DFT results

| formula | method | remark | log10 of the doping limit per cm³ |
|---|---|---|---|
| crystal of GaAs with beryllium doping of 10^19.25 per cm³, thermally annealed at 550 °C following 550 °C growth at anion share 0.52 under hydrogen at 10^−1 bar | VASP (PBEsol with hybrid band edges) | in holes, at the solubility limit | 19.44 |